Computed values

Compound, Space group, Case, Theory, Remark, Formation enthalpy [eV]
ZrTiS4, P-3m1, "neutral H interstitial, 24-atom cell, from the pure elements", vdW-DF-C09, doubtful: it includes the strain energy of another functional's geometry, 0.13
In2GaAs2Sb, P3m1, "neutral In-site vacancy (VIn) (site 4 of 4), 36-atom cell, from the pure elements", DFT-r2SCAN, doubtful: it includes the strain energy of another functional's geometry, 1.83
GeBiSbTe4, R3m, "neutral Te-on-Bi antisite defect (TeBi), 28-atom cell, from the pure elements", r2SCAN+rVV10, -, 1.29
PtPdSi, I-4m2, "neutral Pd-site vacancy (VPd), 24-atom cell, from the pure elements", AM05, doubtful: it includes the strain energy of another functional's geometry, 1.87
half-Heusler YPtBi, -, "neutral B interstitial (B_i), 24-atom cell, from the pure elements", DFT-PBEsol, -, 3.50
Mg2Zn3S4Se, R3m, "neutral Zn-site vacancy (VZn) (site 3 of 3), 40-atom cell, from the pure elements", DFT-PBEsol, -, 4.17
InScAlN3, P3m1, "neutral Al-on-In antisite, 24-atom cell, from the pure elements", DFT-PBEsol, -, -2.48
In3GaPAs3, Pmm2, "neutral In-site vacancy (VIn) (next to 4 As), 32-atom cell, from the pure elements", PET-OMat-S (machine-learned potential), -, 2.92
2H-SiC, P63mc, "neutral C interstitial, 36-atom cell, C-rich", rSCAN, doubtful: it includes the strain energy of another functional's geometry, 6.52
In3P2As, Cm, "neutral As-on-P antisite defect (AsP), 30-atom cell, from the pure elements", PET-OMat-S (machine-learned potential), -, 0.02
Mg2Cd2ZnTe5, Cm, "neutral Zn-on-Cd antisite (site 1 of 2), 30-atom cell, from the pure elements", PBEsol+D3, doubtful: it includes the strain energy of another functional's geometry, 0.31
HfZr, R-3m, "neutral Zr vacancy, 32-atom cell, Zr-rich", DFT-PBEsol, -, 2.18
InGaO3, R3c, "neutral H interstitial (H_i), 40-atom cell, from the pure elements", DFT-PBEsol, -, 1.07
ordered Zr0.25Ti1.75N, Amm2, "neutral N-site vacancy (VN) (site 2 of 3), 24-atom cell, from the pure elements", SevenNet-l3i5 (machine-learned potential), -, 4.53
Ga4As3P, P-43m, "neutral As-on-P antisite, 32-atom cell, from the pure elements", DFT-PBEsol, -, 0.13
rhombohedral Sb2Te3, R-3m, "neutral Sb vacancy, 35-atom cell, Sb-rich", DFT (LDA), doubtful: it includes the strain energy of another functional's geometry, 1.66